Relaxed structures from a DFT study of atomic N adsorbed on Mo(110) precovered with 2.9 (CH3)3CN per nm²

They can include metastable forms and reference structures, such as a clean host or a free molecule. Learned potentials proposed many of the starting structures, and made any amorphous part.

A slab (C20H45Mo100N6), relaxed in rev-vdW-DF2 with the first 50 atoms held:
171
Lattice="13.6343 0 0 -4.5448 12.8545 0 0 0 25" pbc="T T F"
Mo 0 0 6
Mo 2.727 0 6
Mo 5.454 0 6
Mo 8.181 0 6
Mo 10.907 0 6
Mo -0.909 2.571 6
Mo 1.818 2.571 6
Mo 4.545 2.571 6
Mo 7.272 2.571 6
Mo 9.998 2.571 6
Mo -1.818 5.142 6
Mo 0.909 5.142 6
Mo 3.636 5.142 6
Mo 6.363 5.142 6
Mo 9.089 5.142 6
Mo -2.727 7.713 6
Mo 0 7.713 6
Mo 2.727 7.713 6
Mo 5.454 7.713 6
Mo 8.181 7.713 6
Mo -3.636 10.284 6
Mo -0.909 10.284 6
Mo 1.818 10.284 6
Mo 4.545 10.284 6
Mo 7.272 10.284 6
Mo 0.909 1.286 8.226
Mo 3.636 1.286 8.226
Mo 6.363 1.286 8.226
Mo 9.089 1.286 8.226
Mo 11.816 1.286 8.226
Mo 0 3.856 8.226
Mo 2.727 3.856 8.226
Mo 5.454 3.856 8.226
Mo 8.181 3.856 8.226
Mo 10.907 3.856 8.226
Mo -0.909 6.427 8.226
Mo 1.818 6.427 8.226
Mo 4.545 6.427 8.226
Mo 7.272 6.427 8.226
Mo 9.999 6.427 8.226
Mo -1.818 8.998 8.226
Mo 0.909 8.998 8.226
Mo 3.636 8.998 8.226
Mo 6.363 8.998 8.226
Mo 9.089 8.998 8.226
Mo -2.727 11.569 8.226
Mo 0 11.569 8.226
Mo 2.727 11.569 8.226
Mo 5.454 11.569 8.226
Mo 8.181 11.569 8.226
Mo 0.002 0.018 10.449
Mo 7.274 2.581 10.425
Mo 0.918 5.138 10.421
Mo 9.078 5.128 10.417
Mo 5.448 7.722 10.409
Mo -0.931 10.301 10.385
Mo 4.566 10.276 10.447
Mo 6.356 12.835 10.45
Mo 2.726 0.002 10.456
Mo 5.461 0.007 10.463
Mo 8.178 0.002 10.465
Mo -0.903 2.565 10.476
Mo 1.799 2.578 10.452
Mo 4.542 2.57 10.485
Mo 10.007 2.555 10.465
Mo -1.816 5.144 10.477
Mo 3.626 5.14 10.491
Mo 6.353 5.151 10.46
Mo -0.006 7.715 10.473
Mo 2.741 7.713 10.457
Mo 8.175 7.702 10.476
Mo 10.898 7.711 10.465
Mo -3.638 10.296 10.477
Mo 1.812 10.297 10.469
Mo 7.279 10.289 10.483
Mo 0.935 1.281 12.632
Mo 3.558 1.332 12.575
Mo 9.12 1.289 12.576
Mo 8.176 3.852 12.568
Mo 10.834 3.917 12.577
Mo -0.904 6.39 12.62
Mo 7.297 6.426 12.586
Mo 6.312 8.949 12.65
Mo -1.831 9.034 12.646
Mo 9.082 8.989 12.611
Mo 0.794 9.085 12.583
Mo -2.752 11.559 12.591
Mo -0.036 11.567 12.636
Mo 2.77 11.569 12.611
Mo 5.433 11.582 12.635
Mo 6.346 1.279 12.667
Mo 11.825 1.3 12.659
Mo 5.52 3.793 12.651
Mo 0.043 3.886 12.661
Mo 2.767 3.934 12.694
Mo 4.637 6.4 12.65
Mo 9.995 6.422 12.674
Mo 1.754 6.486 12.668
Mo 3.594 8.952 12.661
Mo 8.161 11.557 12.662
N 2.191 8.086 13.731
N -0.438 2.279 13.931
N -2.274 7.421 13.933
N 6.792 10.541 13.938
N 1.353 12.476 13.917
N 4.253 4.809 13.976
H 4.017 0.909 15.301
C -0.426 2.322 15.426
H 6.115 6.197 15.42
C -2.286 7.447 15.427
H 5.742 8.484 15.412
C 6.707 10.435 15.433
C 1.228 12.469 15.405
H 0.472 0.324 15.513
H 11.44 1.037 15.549
H 0.931 4.026 15.5
C 4.338 4.923 15.468
H -0.302 6.531 15.55
H 7.519 8.401 15.538
H 9.657 8.791 15.49
H 0.815 10.335 15.538
H 4.547 10.632 15.493
H -0.91 12.035 15.484
H 6.567 1.641 15.61
H 1.632 1.657 15.621
H -0.793 4.457 15.58
H 6.473 4.46 15.555
H 10.951 5.301 15.578
H 9.494 6.316 15.639
H 3.679 7.01 15.581
H -0.29 8.302 15.608
H -2.402 9.625 15.57
H 2.541 10.734 15.628
H 5.413 12.19 15.56
H 7.794 0.361 15.731
H 11.089 2.769 15.654
H 2.36 5.83 15.655
H 8.859 10.72 15.661
H 4.663 2.808 15.78
H 2.947 3.278 15.771
C -0.211 12.829 15.796
C 0.629 1.327 15.931
C -0.045 3.723 15.909
C 5.781 5.253 15.881
C -0.84 7.408 15.94
C -2.959 8.734 15.907
C 6.63 8.966 15.86
C 1.538 11.063 15.937
C 5.431 11.142 15.902
H 7.886 12.186 15.886
C 6.761 0.628 16
C 11.808 1.99 15.957
C 3.398 6.022 15.974
C 10.548 6.251 15.961
C 3.953 3.583 16.093
C 7.918 11.109 16.075
H 4.241 0.117 16.886
H 0.611 1.262 17.032
H 0.013 3.754 17.01
H 5.849 5.355 16.977
H -0.822 7.368 17.041
H -3.036 8.754 17.006
H 6.543 8.889 16.957
H 1.486 11.048 17.037
H 5.364 11.134 17.003
H 6.677 0.655 17.099
H 11.811 1.925 17.058
H 3.421 6.063 17.074
H 10.575 6.226 17.062
H 3.964 3.649 17.193
H 7.919 10.952 17.166

A slab (C20H45Mo100N6), relaxed in rev-vdW-DF2 with the first 50 atoms held:
171
Lattice="13.6343 0 0 -4.5448 12.8545 0 0 0 25" pbc="T T F"
Mo 0 0 6
Mo 2.727 0 6
Mo 5.454 0 6
Mo 8.181 0 6
Mo 10.907 0 6
Mo -0.909 2.571 6
Mo 1.818 2.571 6
Mo 4.545 2.571 6
Mo 7.272 2.571 6
Mo 9.998 2.571 6
Mo -1.818 5.142 6
Mo 0.909 5.142 6
Mo 3.636 5.142 6
Mo 6.363 5.142 6
Mo 9.089 5.142 6
Mo -2.727 7.713 6
Mo 0 7.713 6
Mo 2.727 7.713 6
Mo 5.454 7.713 6
Mo 8.181 7.713 6
Mo -3.636 10.284 6
Mo -0.909 10.284 6
Mo 1.818 10.284 6
Mo 4.545 10.284 6
Mo 7.272 10.284 6
Mo 0.909 1.286 8.226
Mo 3.636 1.286 8.226
Mo 6.363 1.286 8.226
Mo 9.089 1.286 8.226
Mo 11.816 1.286 8.226
Mo 0 3.856 8.226
Mo 2.727 3.856 8.226
Mo 5.454 3.856 8.226
Mo 8.181 3.856 8.226
Mo 10.907 3.856 8.226
Mo -0.909 6.427 8.226
Mo 1.818 6.427 8.226
Mo 4.545 6.427 8.226
Mo 7.272 6.427 8.226
Mo 9.999 6.427 8.226
Mo -1.818 8.998 8.226
Mo 0.909 8.998 8.226
Mo 3.636 8.998 8.226
Mo 6.363 8.998 8.226
Mo 9.089 8.998 8.226
Mo -2.727 11.569 8.226
Mo 0 11.569 8.226
Mo 2.727 11.569 8.226
Mo 5.454 11.569 8.226
Mo 8.181 11.569 8.226
Mo 0.001 0.033 10.439
Mo 7.278 2.582 10.423
Mo 0.916 5.137 10.418
Mo 9.079 5.138 10.424
Mo 5.434 7.715 10.398
Mo -0.938 10.301 10.392
Mo 4.562 10.273 10.439
Mo 6.352 12.833 10.446
Mo 2.727 0.001 10.46
Mo 5.464 0.006 10.466
Mo -0.907 2.568 10.474
Mo 1.802 2.582 10.453
Mo 4.543 2.569 10.483
Mo 10.007 2.559 10.466
Mo -1.818 5.148 10.477
Mo 3.623 5.138 10.491
Mo 6.353 5.152 10.461
Mo -0.008 7.718 10.47
Mo 2.735 7.713 10.457
Mo 8.176 7.709 10.486
Mo 10.892 7.718 10.482
Mo 1.807 10.297 10.469
Mo 7.287 10.285 10.467
Mo 9.99 10.293 10.486
Mo 3.641 12.852 10.47
Mo 0.939 1.296 12.626
Mo 3.56 1.331 12.575
Mo 9.12 1.291 12.574
Mo 5.521 3.792 12.644
Mo 8.183 3.857 12.57
Mo 10.829 3.922 12.57
Mo -0.895 6.388 12.613
Mo 4.623 6.393 12.649
Mo 7.3 6.422 12.584
Mo 6.286 8.922 12.612
Mo 0.79 9.089 12.578
Mo -2.74 11.562 12.586
Mo 2.78 11.571 12.612
Mo 5.425 11.571 12.612
Mo 8.16 11.615 12.635
Mo 6.349 1.279 12.665
Mo 11.831 1.29 12.675
Mo 0.033 3.883 12.665
Mo 2.763 3.935 12.695
Mo 1.748 6.486 12.669
Mo 9.995 6.47 12.694
Mo -1.858 9.035 12.658
Mo 3.589 8.96 12.665
Mo 8.984 9.056 12.702
Mo -0.027 11.569 12.651
N 2.188 8.077 13.732
N -0.445 2.274 13.94
N -2.212 7.405 13.944
N 7.415 10.11 13.919
N 1.384 12.475 13.923
N 4.26 4.798 13.973
H 5.688 11.764 15.133
H 4.97 10.121 15.304
H 4 0.725 15.438
C -0.432 2.285 15.436
H 6.265 5.963 15.423
H -0.229 6.366 15.439
C -2.149 7.424 15.437
C 7.152 10.157 15.4
C 1.33 12.459 15.415
H 0.573 0.34 15.485
H 11.516 0.889 15.539
H 0.797 4.086 15.515
H 6.434 4.197 15.535
C 4.361 4.89 15.465
H 6.321 8.157 15.514
H 1.205 10.282 15.546
H 1.661 1.73 15.612
H 6.455 1.705 15.587
H 10.905 5.321 15.589
H 3.922 7.034 15.566
H -0.09 8.128 15.566
H 9.95 8.934 15.561
H -2.033 9.595 15.6
H 2.865 10.918 15.578
H -0.751 11.817 15.55
H 7.817 0.562 15.665
H 11.06 2.597 15.679
H 4.402 2.739 15.724
H -0.952 4.377 15.659
H 2.489 5.995 15.686
H 9.551 6.455 15.723
C 5.775 10.785 15.655
H 2.772 3.451 15.798
H 8.074 8.202 15.784
H 9.225 10.744 15.809
H 8.057 12.073 15.774
C 0.679 1.342 15.92
C -0.14 3.697 15.946
C 5.832 5.056 15.874
C -0.689 7.261 15.884
C -2.67 8.765 15.948
C 1.835 11.102 15.923
C -0.119 12.661 15.875
C 6.771 0.721 15.97
C 11.826 1.857 15.964
C 3.548 6.083 15.979
C 10.607 6.297 15.999
C 7.135 8.738 15.978
C 3.822 3.6 16.082
C 8.203 11.033 16.083
H 5.623 10.983 16.729
H 0.668 1.256 17.019
H -0.05 3.706 17.045
H 5.915 5.134 16.97
H -0.631 7.173 16.981
H 1.829 11.078 17.025
H -0.177 12.741 16.973
H 6.724 0.745 17.071
H 11.839 1.769 17.062
H 3.603 6.133 17.078
H 10.679 6.257 17.098
H -2.708 8.783 17.05
H 6.965 8.769 17.066
H 3.885 3.637 17.182
H 8.101 10.983 17.179

A slab (C20H45Mo100N6), relaxed in rev-vdW-DF2 with the first 50 atoms held:
171
Lattice="13.6343 0 0 -4.5448 12.8545 0 0 0 25" pbc="T T F"
Mo 0 0 6
Mo 2.727 0 6
Mo 5.454 0 6
Mo 8.181 0 6
Mo 10.907 0 6
Mo -0.909 2.571 6
Mo 1.818 2.571 6
Mo 4.545 2.571 6
Mo 7.272 2.571 6
Mo 9.998 2.571 6
Mo -1.818 5.142 6
Mo 0.909 5.142 6
Mo 3.636 5.142 6
Mo 6.363 5.142 6
Mo 9.089 5.142 6
Mo -2.727 7.713 6
Mo 0 7.713 6
Mo 2.727 7.713 6
Mo 5.454 7.713 6
Mo 8.181 7.713 6
Mo -3.636 10.284 6
Mo -0.909 10.284 6
Mo 1.818 10.284 6
Mo 4.545 10.284 6
Mo 7.272 10.284 6
Mo 0.909 1.286 8.226
Mo 3.636 1.286 8.226
Mo 6.363 1.286 8.226
Mo 9.089 1.286 8.226
Mo 11.816 1.286 8.226
Mo 0 3.856 8.226
Mo 2.727 3.856 8.226
Mo 5.454 3.856 8.226
Mo 8.181 3.856 8.226
Mo 10.907 3.856 8.226
Mo -0.909 6.427 8.226
Mo 1.818 6.427 8.226
Mo 4.545 6.427 8.226
Mo 7.272 6.427 8.226
Mo 9.999 6.427 8.226
Mo -1.818 8.998 8.226
Mo 0.909 8.998 8.226
Mo 3.636 8.998 8.226
Mo 6.363 8.998 8.226
Mo 9.089 8.998 8.226
Mo -2.727 11.569 8.226
Mo 0 11.569 8.226
Mo 2.727 11.569 8.226
Mo 5.454 11.569 8.226
Mo 8.181 11.569 8.226
Mo 8.181 0.01 10.441
Mo 0.898 5.133 10.445
Mo 9.096 5.128 10.384
Mo 3.645 5.15 10.438
Mo 5.45 7.708 10.44
Mo -0.88 10.285 10.441
Mo 4.557 10.304 10.447
Mo -4.532 12.838 10.401
Mo 0.915 12.84 10.443
Mo 10.921 0 10.463
Mo -0.897 2.557 10.464
Mo 1.82 2.584 10.467
Mo 4.546 2.564 10.48
Mo 7.261 2.565 10.466
Mo 9.999 2.576 10.46
Mo 6.377 5.132 10.454
Mo 11.807 5.14 10.461
Mo -2.73 7.727 10.465
Mo -0.009 7.689 10.464
Mo 2.716 7.72 10.455
Mo 8.182 7.705 10.486
Mo -3.627 10.282 10.486
Mo 1.822 10.28 10.495
Mo 7.273 10.271 10.486
Mo -1.828 12.853 10.457
Mo 3.697 1.226 12.589
Mo 9.133 1.218 12.583
Mo 0.878 1.259 12.641
Mo 11.835 1.278 12.565
Mo 2.733 3.824 12.631
Mo -0.014 3.885 12.638
Mo 5.419 3.865 12.645
Mo 8.216 3.867 12.624
Mo 10.894 3.854 12.591
Mo -0.84 6.395 12.621
Mo 4.625 6.373 12.61
Mo 7.293 6.436 12.576
Mo 9.993 6.353 12.611
Mo 1.839 6.457 12.639
Mo 3.702 8.948 12.629
Mo -1.778 8.979 12.648
Mo -2.748 11.564 12.585
Mo -0.03 11.616 12.625
Mo 5.402 11.579 12.635
Mo 6.391 1.32 12.672
Mo 9.167 8.944 12.713
Mo 0.824 9.044 12.727
Mo 6.409 9.012 12.664
Mo 2.717 11.55 12.677
Mo 8.204 11.57 12.65
N 3.186 7.411 13.723
N 1.321 2.868 13.915
N 6.845 2.981 13.942
N 10.6 7.856 13.944
N 6.787 10.686 13.936
N 1.297 10.685 13.967
H -0.845 6.804 15.091
H 11.509 5.551 15.267
H 3.076 1.445 15.359
C 1.393 2.831 15.406
C 6.949 3.048 15.432
H 7.375 5.188 15.43
C 10.775 7.606 15.415
H 0.463 8.608 15.399
C 6.768 10.698 15.429
H 8.577 1.598 15.486
H 9.122 3.296 15.483
H 3.191 4.073 15.471
H 4.984 9.434 15.527
H 8.709 9.777 15.506
C 1.281 10.641 15.462
H -0.872 11.043 15.495
H 5.098 12.112 15.497
H 11.247 0.012 15.617
H 1.494 0.655 15.56
H -0.609 1.995 15.638
H 5.654 4.795 15.622
H 1.668 4.986 15.617
H 9.212 6.115 15.55
C -1.781 6.533 15.629
H 6.512 8.54 15.62
H 8.763 11.55 15.641
H 2.669 12.316 15.647
H 6.037 1.098 15.685
H -0.557 3.775 15.655
H 2.209 8.678 15.703
H 3.43 10.71 15.714
H 0.141 12.478 15.699
C 2.089 1.538 15.847
H 4.891 2.456 15.775
H -1.393 9.144 15.751
C 8.351 2.609 15.872
C 2.177 4.053 15.907
C 6.674 4.484 15.901
H 8.628 7.765 15.853
C 1.253 9.175 15.922
C 6.005 9.466 15.937
H -3.049 9.738 15.898
C 8.203 10.649 15.944
C 6.106 11.992 15.923
C -0.029 2.865 15.983
C 9.469 7.078 16.019
C 2.549 11.288 16.02
C 0.052 11.415 15.96
C 5.901 2.124 16.053
C -2.394 8.886 16.109
H -1.518 6.442 16.695
H 2.243 1.522 16.938
H 8.426 2.583 16.972
H 2.274 4.031 17.005
H 6.778 4.557 16.996
H 1.056 9.108 17.004
H 5.942 9.47 17.037
H 8.234 10.559 17.042
H 6.024 11.985 17.022
H 0.005 2.858 17.084
H 9.585 6.919 17.103
H -0.043 11.33 17.055
H 2.517 11.316 17.122
H 5.983 2.116 17.151
H -2.342 8.74 17.2

A slab (C20H45Mo100N6), relaxed in rev-vdW-DF2 with the first 50 atoms held:
171
Lattice="13.6343 0 0 -4.5448 12.8545 0 0 0 25" pbc="T T F"
Mo 0 0 6
Mo 2.727 0 6
Mo 5.454 0 6
Mo 8.181 0 6
Mo 10.907 0 6
Mo -0.909 2.571 6
Mo 1.818 2.571 6
Mo 4.545 2.571 6
Mo 7.272 2.571 6
Mo 9.998 2.571 6
Mo -1.818 5.142 6
Mo 0.909 5.142 6
Mo 3.636 5.142 6
Mo 6.363 5.142 6
Mo 9.089 5.142 6
Mo -2.727 7.713 6
Mo 0 7.713 6
Mo 2.727 7.713 6
Mo 5.454 7.713 6
Mo 8.181 7.713 6
Mo -3.636 10.284 6
Mo -0.909 10.284 6
Mo 1.818 10.284 6
Mo 4.545 10.284 6
Mo 7.272 10.284 6
Mo 0.909 1.286 8.226
Mo 3.636 1.286 8.226
Mo 6.363 1.286 8.226
Mo 9.089 1.286 8.226
Mo 11.816 1.286 8.226
Mo 0 3.856 8.226
Mo 2.727 3.856 8.226
Mo 5.454 3.856 8.226
Mo 8.181 3.856 8.226
Mo 10.907 3.856 8.226
Mo -0.909 6.427 8.226
Mo 1.818 6.427 8.226
Mo 4.545 6.427 8.226
Mo 7.272 6.427 8.226
Mo 9.999 6.427 8.226
Mo -1.818 8.998 8.226
Mo 0.909 8.998 8.226
Mo 3.636 8.998 8.226
Mo 6.363 8.998 8.226
Mo 9.089 8.998 8.226
Mo -2.727 11.569 8.226
Mo 0 11.569 8.226
Mo 2.727 11.569 8.226
Mo 5.454 11.569 8.226
Mo 8.181 11.569 8.226
Mo -0.001 0.032 10.438
Mo 7.273 2.584 10.426
Mo 0.915 5.136 10.415
Mo 9.078 5.138 10.426
Mo 5.437 7.717 10.406
Mo -0.933 10.3 10.393
Mo 4.562 10.274 10.436
Mo 6.35 12.834 10.441
Mo 2.725 0.001 10.462
Mo 5.462 0.007 10.467
Mo 8.182 0.001 10.465
Mo 1.799 2.58 10.451
Mo 4.541 2.571 10.486
Mo 10.002 2.563 10.464
Mo 12.725 2.567 10.471
Mo -1.819 5.149 10.477
Mo 3.627 5.14 10.494
Mo 6.352 5.151 10.466
Mo -0.004 7.717 10.471
Mo 2.738 7.712 10.458
Mo 8.18 7.709 10.485
Mo 10.896 7.716 10.478
Mo 1.808 10.294 10.468
Mo 7.288 10.282 10.471
Mo 9.993 10.293 10.484
Mo 0.926 1.295 12.632
Mo 3.549 1.329 12.581
Mo 9.11 1.298 12.573
Mo 8.182 3.861 12.576
Mo 10.827 3.921 12.572
Mo -0.892 6.389 12.614
Mo 7.301 6.43 12.583
Mo 6.309 8.95 12.618
Mo 0.812 9.079 12.582
Mo -2.734 11.567 12.583
Mo 2.778 11.566 12.607
Mo 5.404 11.59 12.603
Mo 8.163 11.61 12.626
Mo 6.343 1.277 12.664
Mo 11.818 1.281 12.666
Mo 5.52 3.801 12.656
Mo 0.025 3.877 12.659
Mo 2.752 3.921 12.69
Mo 4.627 6.403 12.657
Mo 1.749 6.479 12.665
Mo 10 6.465 12.697
Mo -1.84 9.039 12.652
Mo 3.602 8.965 12.667
Mo 9.014 9.043 12.702
Mo -0.02 11.566 12.65
N 2.237 8.04 13.747
N -0.488 2.276 13.937
N -2.211 7.417 13.941
N 7.514 10.073 13.927
N 1.395 12.461 13.925
N 4.208 4.794 13.96
H 5.76 11.777 15.04
H 5.09 10.128 15.315
C -0.543 2.292 15.432
C 4.266 4.94 15.449
H 6.012 6.224 15.434
H -0.32 6.252 15.446
H 4.455 7.118 15.399
C -2.143 7.463 15.433
C 7.271 10.229 15.4
C 1.355 12.429 15.416
H 0.742 0.514 15.548
H 11.56 0.714 15.469
H 4.142 0.87 15.452
H 0.391 4.252 15.516
H 10.113 9.119 15.504
H 1.011 10.273 15.521
H 8.283 12.129 15.45
H 6.719 1.594 15.592
H 10.926 2.359 15.637
H 6.073 3.743 15.618
H -1.381 4.274 15.604
H 10.721 5.425 15.628
H 2.27 5.797 15.619
H -0.034 7.997 15.559
H -1.816 9.614 15.564
H 2.727 10.734 15.555
C 5.877 10.834 15.621
H -0.777 11.991 15.576
H 7.937 0.3 15.666
H 1.601 2.052 15.711
H 9.48 6.677 15.735
H 6.531 8.218 15.669
H 4.558 2.815 15.791
H 2.343 4.015 15.768
C 4.98 6.241 15.817
C 11.761 1.696 15.918
C -0.484 3.733 15.929
C -0.702 7.185 15.883
H 8.277 8.367 15.944
C -2.538 8.857 15.915
H 9.335 10.783 15.889
C 1.722 11.021 15.906
C -0.064 12.771 15.892
C 6.917 0.58 15.973
C 0.672 1.524 15.976
C 5.051 3.765 16.034
C 2.853 4.954 16.024
C 10.516 6.432 16.017
C 8.317 11.175 15.99
C 7.311 8.866 16.089
H 5.72 11.099 16.68
H 5.02 6.361 16.912
H 4.442 0.006 16.99
H 11.764 1.584 17.015
H -0.429 3.773 17.03
H -0.652 7.101 16.981
H -2.591 8.899 17.016
H 1.714 10.985 17.008
H 6.875 0.607 17.074
H 0.618 1.439 17.073
H 5.122 3.857 17.13
H 2.88 5.043 17.123
H 10.583 6.406 17.117
H 8.116 11.369 17.056
H 7.133 8.976 17.171
